formula & case & functional & remark & quadrupole coupling C_Q of ¹⁷O [MHz] & field-gradient asymmetry η \\
\hline
amorphous InGaZnO4 with a low mass density of 5.53 g cm⁻³ & O atom (bonded to 2 In and 1 Zn at 1.96 to 2.06 Å), quenched sample no. 6, free of defects & r2SCAN & such values missed their lab check; a learned potential made the glass & 5.38 & 0.46 \\